{"formula": "SrNa2TeI2", "sg": "Pmmn", "xc": "r2SCAN+rVV10", "density [g cm⁻³]": 4.11, "E_hull (compound itself excluded from the hull) [meV atom⁻¹]": 35, "crystal binding energy relative to isolated atoms [eV per atom]": 3.22}
{"formula": "alpha-MoNiO4", "xc": "r2SCAN+U+rVV10", "density [g cm⁻³]": 4.97, "E_hull (compound itself excluded from the hull) [meV atom⁻¹]": 24}
{"formula": "Al5ZnZr8", "sg": "Cmmm", "xc": "r2SCAN", "density [g cm⁻³]": 5.64, "E_hull (compound itself excluded from the hull) [meV atom⁻¹]": -4, "crystal binding energy relative to isolated atoms [eV per atom]": 5.12, "total DOS at the Fermi energy [per eV per atom]": 0.51}
{"formula": "WZnN2", "sg": "P6_3/mmc", "xc": "r2SCAN", "density [g cm⁻³]": 11.59, "crystal binding energy relative to isolated atoms [eV per atom]": 5.16}
{"formula": "WSi2", "sg": "Fddd", "measured": "WSi2 (I4/mmm): density 9.86 g/cm³", "xc": "r2SCAN", "density [g cm⁻³]": 9.95, "E_hull (compound itself excluded from the hull) [meV atom⁻¹]": 133, "crystal binding energy relative to isolated atoms [eV per atom]": 5.95, "total DOS at the Fermi energy [per eV per atom]": 0.23}
{"formula": "Rb2PbTiO4", "sg": "R3m", "xc": "r2SCAN", "density [g cm⁻³]": 4.52, "crystal binding energy relative to isolated atoms [eV per atom]": 4.79}
{"formula": "CuCd26Se26I", "sg": "F-43m", "xc": "HSEsol", "density [g cm⁻³]": 5.69, "E_hull (compound itself excluded from the hull) [meV atom⁻¹]": 12}
{"formula": "MgIn4ON4", "sg": "Pmn21", "xc": "r2SCAN+rVV10", "density [g cm⁻³]": 6.22, "E_hull (compound itself excluded from the hull) [meV atom⁻¹]": 93, "crystal binding energy relative to isolated atoms [eV per atom]": 4.08}
{"formula": "Se16O31", "sg": "P1", "xc": "r2SCAN+rVV10", "density [g cm⁻³]": 4.22, "E_hull (compound itself excluded from the hull) [meV atom⁻¹]": 21, "crystal binding energy relative to isolated atoms [eV per atom]": 3.52}
{"formula": "Th2CAs", "sg": "I-42d", "xc": "r2SCAN+rVV10", "density [g cm⁻³]": 10.65, "E_hull (compound itself excluded from the hull) [meV atom⁻¹]": 119, "crystal binding energy relative to isolated atoms [eV per atom]": 6.77, "total DOS at the Fermi energy [per eV per atom]": 0.41}
{"formula": "Mg2LaP2", "sg": "P-3m1", "xc": "r2SCAN", "density [g cm⁻³]": 3.71, "E_hull (compound itself excluded from the hull) [meV atom⁻¹]": -12, "crystal binding energy relative to isolated atoms [eV per atom]": 3.98, "total DOS at the Fermi energy [per eV per atom]": 0.33}
{"formula": "RhYGeO5", "sg": "Pbam", "xc": "r2SCAN", "density [g cm⁻³]": 6.32, "E_hull (compound itself excluded from the hull) [meV atom⁻¹]": 30, "crystal binding energy relative to isolated atoms [eV per atom]": 5.67}
{"formula": "In2Si2O7", "sg": "Fd-3m", "measured": "In2Si2O7 (C2/m): density 5112 kg/m³, or 5.112 g/cm³", "xc": "r2SCAN", "density [g cm⁻³]": 6.30, "E_hull (compound itself excluded from the hull) [meV atom⁻¹]": 113, "crystal binding energy relative to isolated atoms [eV per atom]": 5.49}
{"formula": "Mo7OsIn16O48", "sg": "Cmmm", "xc": "r2SCANh", "density [g cm⁻³]": 6.57}
{"formula": "Na2Si25C24H15I", "sg": "P1", "xc": "r2SCAN", "density [g cm⁻³]": 2.37, "E_hull (compound itself excluded from the hull) [meV atom⁻¹]": 47}
{"formula": "ThTb6Se8", "sg": "Cmmm", "xc": "r2SCAN", "density [g cm⁻³]": 7.87, "E_hull (compound itself excluded from the hull) [meV atom⁻¹]": 29, "total DOS at the Fermi energy [per eV per atom]": 0.46}
{"formula": "Al3AsS3", "sg": "Pmm2", "xc": "r2SCAN+rVV10", "density [g cm⁻³]": 2.71, "E_hull (compound itself excluded from the hull) [meV atom⁻¹]": 40, "crystal binding energy relative to isolated atoms [eV per atom]": 4.39}
{"formula": "Cr2Li2O7", "sg": "P-1", "xc": "r2SCAN+rVV10", "density [g cm⁻³]": 3.10, "E_hull (compound itself excluded from the hull) [meV atom⁻¹]": 12, "crystal binding energy relative to isolated atoms [eV per atom]": 4.78}
{"formula": "PtW3C2", "sg": "P-6m2", "xc": "r2SCAN", "density [g cm⁻³]": 17.54, "crystal binding energy relative to isolated atoms [eV per atom]": 7.62, "total DOS at the Fermi energy [per eV per atom]": 0.259}
{"formula": "Li2(NH3)Te", "sg": "P3m1", "xc": "vdW-DF3-opt2", "density [g cm⁻³]": 2.34, "E_hull (compound itself excluded from the hull) [meV atom⁻¹]": 25}
{"formula": "TiSb2", "sg": "I4/mcm", "xc": "r2SCAN", "density [g cm⁻³]": 7.44, "E_hull (compound itself excluded from the hull) [meV atom⁻¹]": -39, "crystal binding energy relative to isolated atoms [eV per atom]": 3.68, "total DOS at the Fermi energy [per eV per atom]": 0.18}
{"formula": "Zn2AuCuRh2Ge", "sg": "Imm2", "xc": "r2SCAN", "density [g cm⁻³]": 11.51, "E_hull (compound itself excluded from the hull) [meV atom⁻¹]": 60, "crystal binding energy relative to isolated atoms [eV per atom]": 3.91, "total DOS at the Fermi energy [per eV per atom]": 0.35}
{"formula": "Zr6In4C3H2", "sg": "R3m", "xc": "r2SCAN", "density [g cm⁻³]": 6.90, "E_hull (compound itself excluded from the hull) [meV atom⁻¹]": 22, "crystal binding energy relative to isolated atoms [eV per atom]": 5.49, "total DOS at the Fermi energy [per eV per atom]": 0.28}
{"formula": "InPt4Hf4Sb3", "sg": "P-43m", "xc": "r2SCAN", "density [g cm⁻³]": 12.70, "E_hull (compound itself excluded from the hull) [meV atom⁻¹]": 103, "crystal binding energy relative to isolated atoms [eV per atom]": 5.74, "total DOS at the Fermi energy [per eV per atom]": 0.52}